First-principles data

DFT-PBEsol predicts that Mo3Rh4Ir (space group Cmm2, No. 35) has a formation energy of -0.14 eV per atom. DFT-r2SCAN predicts that Cd3SnS2Se2 (space group Pmm2) has a formation energy of -0.60 eV per atom.